DFT results

At the LDA level, AlB2P2As [I-4m2] shows a reciprocal of the direction-averaged inverse hole effective mass of 0.280 m_e.
At the PBE level, AlBP2 [No. 160] shows a reciprocal of the direction-averaged inverse hole effective mass of 0.348 m_e.
At the LDA level, zinc-blende beryllium sulfide (under 9 GPa pressure) shows a reciprocal of the direction-averaged inverse hole effective mass of 0.434 m_e.
At the LDA (VWN) level, CsYTe2 [No. 166] shows a reciprocal of the direction-averaged inverse hole effective mass of 0.318 m_e.
According to WC, CsAu3Te2 [P-3m1] has a reciprocal of the direction-averaged inverse hole effective mass of 0.654 m_e.
At the WC level, CaBe2P2 [No. 164] shows a reciprocal of the direction-averaged inverse hole effective mass of 0.264 m_e.
At the PBEsol level, antifluorite Na2Se [Fm-3m] (remark: doubtful) shows a reciprocal of the direction-averaged inverse hole effective mass of 0.731 m_e.
According to GLLB-SC, cubic diamond (carbon) (-1% (001) biaxial strain) has a reciprocal of the direction-averaged inverse hole effective mass of 0.335 m_e. In experiments on C (diamond, Fd-3m), the hole mass is 1.1 m_e (single crystal, 1e+16 carriers per cm³, 300 K, type IIb, p-type, optical).
At the PBEsol level, xenotime yttrium phosphate (remark: doubtful) shows a reciprocal of the direction-averaged inverse hole effective mass of 2.750 m_e.
At the vdW-DF-cx level, zinc-blende titanium carbide [No. 216] (remark: doubtful) shows a reciprocal of the direction-averaged inverse hole effective mass of 0.859 m_e.
According to PBEsol+U, MgZnO2 [No. 187] (-3% (0001) biaxial strain, out-of-plane dimension fixed) has a reciprocal of the direction-averaged inverse hole effective mass of 1.072 m_e, an E(ε) − E(0) of 23.84 meV/atom and an average in-plane stress (tensile positive) of -12.49 GPa.
According to r2SCAN, B1 magnesium sulfide has a reciprocal of the direction-averaged inverse hole effective mass of 0.526 m_e.
According to GLLB-SC, zinc-blende cadmium sulfide [No. 216] (+2.4% (001) biaxial strain, out-of-plane dimension fixed) has a reciprocal of the direction-averaged inverse hole effective mass of 0.448 m_e. Measurements on unstrained CdS (wurtzite, zincblende) find a hole mass of 0.8 m_e (300 K).
At the vdW-DF-cx level, Li4H3I [No. 221] (remark: doubtful) shows a reciprocal of the direction-averaged inverse hole effective mass of 0.833 m_e.
At the PBEsol level, hexagonal Na3Sb [P63/mmc] shows a reciprocal of the direction-averaged inverse hole effective mass of 0.180 m_e.
According to r2SCAN, Zr2As2S [P-3m1] has a reciprocal of the direction-averaged inverse hole effective mass of 0.463 m_e.
According to PBEsol, Na4HCl3 [No. 221] (remark: doubtful) has a reciprocal of the direction-averaged inverse hole effective mass of 4.128 m_e.
At the revPBE level, O3-NaRhO2 [No. 166] (-4.5% (0001) biaxial strain) (remark: doubtful) shows a reciprocal of the direction-averaged inverse hole effective mass of 3.039 m_e.
At the r2SCAN level, zinc-blende boron phosphide [No. 216] shows a reciprocal of the direction-averaged inverse hole effective mass of 0.265 m_e.
According to LDA, Na5Li3Te4 [No. 215] has a reciprocal of the direction-averaged inverse hole effective mass of 0.559 m_e, a modulus of rigidity (Hill average) of 11.96 GPa, a polycrystalline Young's modulus (Hill) of 30.96 GPa, a maximum phonon frequency at Γ (simulation cell) of 285.3 cm-1, an excess enthalpy over a mechanical mixture of Fm-3m Li2Te and Fm-3m Na2Te of 39.58 meV/atom and a Poisson's ratio from the Hill-averaged bulk and shear moduli of 0.294.
According to r2SCAN, strontiofluorite (strontium fluoride) (+1.5% (110) biaxial strain, out-of-plane dimension fixed) (remark: doubtful) has a reciprocal of the direction-averaged inverse hole effective mass of 2.299 m_e.
According to TASK, zinc-blende aluminum arsenide has a reciprocal of the direction-averaged inverse hole effective mass of 0.300 m_e.
According to PBEsol, cristobalite-type boron phosphate [No. 82] (under 1.5 GPa pressure) (remark: doubtful) has a reciprocal of the direction-averaged inverse hole effective mass of 2.362 m_e.
At the optB86b-vdW level, rock-salt strontium sulfide [No. 225] (+1% [001] uniaxial strain, lateral dimensions fixed) shows a reciprocal of the direction-averaged inverse hole effective mass of 0.523 m_e, an E(ε) − E(0) of 0.924 meV/atom and a longitudinal stress in uniaxial tension (+) or compression (−) of 1.171 GPa.
According to LDA+SOC, lithium selenide [No. 225] (in the unit cell of Li2S) has a reciprocal of the direction-averaged inverse hole effective mass of 0.482 m_e.
At the rSCAN level, Ga2AlSbAs2 [No. 119] shows a reciprocal of the direction-averaged inverse hole effective mass of 0.132 m_e.
According to PBEsol, wurtzite magnesium oxide (in the unit cell of ZnO) has a reciprocal of the direction-averaged inverse hole effective mass of 1.040 m_e.
According to r2SCAN, rock-salt barium sulfide has a reciprocal of the direction-averaged inverse hole effective mass of 0.624 m_e.
At the r2SCAN level, InAlSb2 [No. 115] shows a reciprocal of the direction-averaged inverse hole effective mass of 0.125 m_e.
According to GFN1-xTB (tight binding), SiC [P3m1] (at 7.5 GPa) has a reciprocal of the direction-averaged inverse hole effective mass of 0.935 m_e. When SiC (α, hexagonal, P63mc) at ambient pressure is measured, the hole mass is 1 m_e.
At the LDA level, spinel magnesium indium sulfide (remark: doubtful) shows a reciprocal of the direction-averaged inverse hole effective mass of 0.704 m_e.
At the PBE level, YScN2 [No. 156] shows a reciprocal of the direction-averaged inverse hole effective mass of 0.451 m_e.